First-principles data

Al1 Ga2 Rh3 (space group P4/mmm); PET-OMat-S (machine-learned potential); bulk modulus B$_{0}$ 180 GPa
Ag2 Cu2 Ti1 Zr3 (space group I4mm); PET-OMat-S (machine-learned potential); bulk modulus B$_{0}$ 106 GPa
LaPdGe2Si (space group I4mm); MACE-MPA-0 (machine-learned potential); bulk modulus B$_{0}$ 91 GPa
ordered AlAs$_{0.25}$P$_{0.75}$ (space group Amm2); GFN1-xTB (tight binding); bulk modulus B$_{0}$ 70 GPa
C1 Mg2 O1 Sc6 (space group Fm$\bar{3}$m); PBEsol; bulk modulus B$_{0}$ 88 GPa
C5 Si3 W2 (space group P3m1); PBEsol; bulk modulus B$_{0}$ 233 GPa
Ba1 Cu1 Ga2 Zn1 (space group I$\bar{4}$m2); PET-MAD-S 1.6 (machine-learned potential); bulk modulus B$_{0}$ 52 GPa
Co3 Ir3 Ni2 Si4 (space group I$\bar{4}$2m); PBEsol; bulk modulus B$_{0}$ 220 GPa
Na1 S2 Tl1 Zn1 (space group C2/m); PBEsol; bulk modulus B$_{0}$ 25 GPa
MgZn3STe3 (space group R3m); PET-MAD-S 1.6 (machine-learned potential); bulk modulus B$_{0}$ 48 GPa
Sr2Zn3O5 (space group Immm); rigid-ion Morse (force field); bulk modulus B$_{0}$ 113 GPa
Mg1 Ni3 W1 Zn1 (space group I4/mmm); PBEsol; bulk modulus B$_{0}$ 164 GPa
Ca1 Cu2 Si2 Sr1 (space group P4mm); PET-OMat-S (machine-learned potential); bulk modulus B$_{0}$ 50 GPa
Al1 Ca1 Ge2 In1 (space group P3m1); PET-OMAD-S (machine-learned potential); bulk modulus B$_{0}$ 52 GPa
C3 Mo1 Nb1 V1 (space group Imm2); PET-OMat-S (machine-learned potential); bulk modulus B$_{0}$ 291 GPa
CaMg2Cd3 (space group P4/mmm); optPBE-vdW; bulk modulus B$_{0}$ 38 GPa
Pb1 Si3 Sn6 (space group R3m); r2SCAN; bulk modulus B$_{0}$ 48 GPa
B1 In4 P1 Sb4 (space group R3m); SevenNet-l3i5 (machine-learned potential); bulk modulus B$_{0}$ 37 GPa
ScTi3Sb2P2 (space group P3m1); PET-OMat-S (machine-learned potential); bulk modulus B$_{0}$ 104 GPa
Ba2ZnIn3 (space group Cm); PET-MAD-S 1.6 (machine-learned potential); bulk modulus B$_{0}$ 32 GPa
Nb5V (space group C2/m); PBEsol; bulk modulus B$_{0}$ 182 GPa
Mg4 Ni1 Rh1 (space group I422); r2SCAN; bulk modulus B$_{0}$ 69 GPa
Ca3Ag2Ga (space group Cmmm); PET-MAD-S 1.6 (machine-learned potential); bulk modulus B$_{0}$ 43 GPa
Ag2 Ba1 Se4 Si1 (space group I222); PBEsol; bulk modulus B$_{0}$ 41 GPa
La1 Pd1 Sn1 (space group P6$_{3}$/mmc); PET-MAD-S 1.6 (machine-learned potential) (remark: doubtful: it relaxed to a cell whose proportions differ from the given one's by over 8%); bulk modulus B$_{0}$ 67 GPa
Bi1 K1 Na2 (space group Fm$\bar{3}$m), on the lattice of KNa2Sb; LDA; bulk modulus B$_{0}$ 27 GPa
Al8 Co1 Ni3 (space group Pm$\bar{3}$m); PBEsol; bulk modulus B$_{0}$ 122 GPa
MgZr2Rh3 (space group P4/mmm); PBEsol; bulk modulus B$_{0}$ 146 GPa
Al4 Fe1 Ru3 (space group P4/mmm); PBEsol; bulk modulus B$_{0}$ 201 GPa
O7 Sc2 Sn2 (space group C2/m); PBEsol; bulk modulus B$_{0}$ 117 GPa
chalcopyrite ZnSiSb$_{2}$; PBEsol; bulk modulus B$_{0}$ 57 GPa
Ag1 Al2 Co4 Cu1 (space group Cmmm); MACE-MPA-0 (machine-learned potential); bulk modulus B$_{0}$ 149 GPa